{"compound": "BaSrCa2Te4", "space_group": "P2/m", "method": "r2SCAN+rVV10", "number of 5p electrons per barium atom in filled states": 6.0, "centre of gravity of the occupied Ba 5p states with respect to the top of the valence band [eV]": -12.68, "number of 5s electrons per tellurium atom in filled states": 1.8, "centre of gravity of the occupied Te 5s states with respect to the top of the valence band [eV]": -9.80, "number of 5p electrons per tellurium atom in filled states": 5.4, "centre of gravity of the occupied Te 5p states with respect to the top of the valence band [eV]": -1.41}
{"compound": "Sr4Ni", "space_group": "Cmce, No. 64", "method": "r2SCAN+rVV10", "shear modulus G [GPa]": 9.1, "Young's modulus [GPa]": 23.0, "Poisson ratio": 0.26, "crystallographic density Dx [g/cm3]": 3.10, "incompressibility K [GPa]": 15.8, "universal anisotropy index A^U": 0.41}
{"compound": "BaCaMgSe3", "space_group": "Cmcm, No. 63", "method": "r2SCAN+rVV10", "remark": "elastically unstable", "C44 [GPa]": -4.1, "C55 [GPa]": 30.1, "C66 [GPa]": 33.8}
{"compound": "CaYIO6", "space_group": "P-31c", "method": "r2SCAN meta-GGA", "shortest I–O distance [angstrom]": 1.88, "shortest Y–O distance [angstrom]": 2.27, "shortest Ca–O distance [angstrom]": 2.41}